DFT results

Within r²SCAN+rVV10, the reaction Hf-O + H2S → Hf-SH + H-O of one molecule with one Hf-O bond in HfO$_2$ in non-crystalline form (at one 2.12 Å bond picked for a low transition state, with the attacked Hf bonded to 7 O, and the leaving O to 3 Hf at angles of 103° and 141° to the bond, in the product) (remark: a learned potential made the glass; other bonds change too; the attacked bond doesn't fully break) is found to have a Hf–O distance for the scissile bond (attacked to departing atom) of 2.36 Å, a Hf–S distance (attacked atom to the molecule's S) of 2.58 Å, a distance between the S of the molecule and the transferred H of 4.01 Å and a distance of the transferred hydrogen atom from the leaving oxygen atom of 0.98 Å.